First-principles data

Q: What does r2SCAN meta-GGA give for K2Ti4O9 (potassium tetratitanate) [C2/m, No. 12]?
A: The formation energy is -3.12 eV atom⁻¹.

Task: estimate the r2SCAN meta-GGA result for C3 N4 Zr8 [R-3m, No. 166].
Answer: logarithmically averaged phonon energy ħω_log 36.5 meV and r2SCAN-calculated λ × mean-squared phonon energy 622 meV²

Task: estimate the r2SCAN+U+rVV10 result for the (101) face of Cu2 Nd4 O7 [C2/m, No. 12].
Answer: surface energy per unit area 1.10 J m-2

Task: estimate the r2SCAN meta-GGA result for FeIrO4 [P2/c].
Answer: mean atomic volume 10.2 Å^3/atom

Q: What does r2SCAN+rVV10 give for Ge1 O3 Sn1 [R-3, No. 148]?
A: The bulk elastic modulus is 48 GPa.

Task: estimate the r2SCAN+U result for Cr2 O8 Sc1 Tl1 [P-3m1, No. 164].
Answer: calculated Eg 2.67 eV

Task: estimate the TASK result for Mg2HgTe3 [Imm2].
Answer: excess of the minimum direct energy gap over Eg (DFT, TASK functional) 0.12 eV

Q: What does DD-r2SCANH with spin-orbit coupling give for VSbO4 (vanadium antimonate) [Pnna, No. 52]?
A: The offset of the lowest direct gap above the band gap computed with DD-r²SCANH is 0.11 eV.

Q: What does r2SCAN meta-GGA give for Bi2 Ca2 Mg1 [Cmc21, No. 36]?
A: The formation energy is -0.90 eV atom⁻¹.

Task: estimate the r2SCAN+U result for BaSrMn2O6 [P63/mmc].
Answer: bulk elastic modulus 137 GPa

Task: estimate the G0W0@r2SCAN, with spin-orbit coupling where it matters, averaged at 300 K, over all directions result for Ag1 Cd1 In1 S3 [C2221, No. 20] (start: r²SCAN, carriers: holes).
Answer: direction-averaged hole mass from G0W0 1.02 m_0

Task: estimate the r2SCAN meta-GGA result for the (001) face of As1 S4 Sc4 [I4/m, No. 87].
Answer: E_vac − EF 3.79 eV

Task: estimate the r2SCAN meta-GGA result for ScSi2 (scandium disilicide) [Cmcm, No. 63].
Answer: bulk elastic modulus 93 GPa

Q: What does revTPSS give for tetragonal diiron boride [I4/mcm, No. 140]?
A: The magnetic moment is 1.27 μB/atom.
Experimentally, it has a saturation moment per atom of 1.27 μB (CuAl2 type).

Task: estimate the HSE06, on the structure from r2SCAN+rVV10 result for Mn9 O16 Zn3 [P-4m2, No. 115].
Answer: ε_inf 4.59

Q: What does r2SCAN, with independent particles give for Ca2N [R-3m]?
A: The Im(ñ) of the film at 365 nm is 1.34 and the Re(ñ) of the film at 365 nm is 2.22.